Computed values

compound; space group; case; theory; remark; result
gallium aluminum nitride (GaAl₅N₆); No. 38; neutral N vacancy (site 2 of 6), supercell size: 48 atoms; r²SCAN; -; "average nearest-neighbor outward relaxation at the defect site -0.012 Å; largest host-atom relaxation distance 0.173 Å"
Pt2AgCuAl4; Pmm2; Cd substituting for Al (site 4 of 4), 1 in 16; WC; doubtful: it includes the strain energy of another functional's geometry; energy of substitution 0.6 eV
zirconium cobalt phosphide (ZrCo₂P₂); -; (100)-oriented slab, ~7 Å thick, indexed on the ordered crystal's axes; GGA-PBEsol; -; "mean density of states in a window of roughly ±0.2 eV centred on EF 0.796 states/eV per atom; max. atomic spin moment ms 0.000 μ_B"
InAl4P4Sb; R3m; neutral P vacancy (site 4 of 4), 40-atom cell; rev-vdW-DF2; doubtful: the moment doesn't fit the electron count, so bands are partly filled on this k-mesh; "net magnetic moment of the simulation cell (spin only) 0.779 μ_B; max. atomic spin moment ms 0.043 μ_B"
Mn-Fe-Pd-Ni compound Mn₂Fe₄PdNi₅; No. 10; Cr substitutional on Mn, 1 in every 4 substituted; GGA-PBEsol; doubtful; "mean density of states in a window of roughly ±0.4 eV centred on EF 0.983 states/eV per atom; spin polarisation near the Fermi level -11.15 %; net magnetic moment of the simulation cell (spin only) 32.19 μ_B; max. atomic spin moment ms 2.983 μ_B"
Rh-Pt compound RhPt₃; No. 221; (111) face, d_slab = 4.5 Å; r²SCAN; -; specific surface energy 1.8 J/m²
AlIn₅As₂P₄; No. 1; -; HSE; -; calculated band-gap energy 1.5 eV
Mo₂SeTe₃; No. 1; I substitutional on Se (site 1 of 2), 1 in every 4 substituted; r²SCAN+rVV10; -; "a-axis length 3.502 Å; length of lattice vector b 6.060 Å; unit-cell parameter c 14.48 Å; average of the 3 shortest interatomic distances from the doping site 2.763 Å; volumetric strain based on volume per atom 1.549 %"
Ba₂SiSe₅; No. 8; -; DD-r²SCANH; -; "calculated largest Eg near the Fermi energy 2.452 eV; calculated highest occupied to lowest unoccupied eigenvalue gap 2.452 eV"
yttrium manganese iridium silicide (Y₂MnIr₄Si₃); No. 115; Sc substitutional on Y, 1 in every 8 substituted; r²SCAN; not the ground state; "a-axis length 4.050 Å; unit-cell parameter c 10.19 Å; average of the 16 shortest interatomic distances from the doping site 3.156 Å; volumetric strain based on volume per atom -0.623 %"
magnesium gallium aluminum oxide (Mg₂Ga₃AlO₈); No. 12; neutral Li interstitial defect, relative to the pure elements, supercell of 28 atoms; revTPSS; doubtful: it includes the strain energy of another functional's geometry; ΔEf 2.4 eV
Sc-Rh-In compound Sc₂RhIn₈; No. 123; neutral native In interstitial, supercell size: 33 atoms; GGA-PBEsol; -; mean density of states in a window of roughly ±0.4 eV centred on EF 0.430 states/eV per atom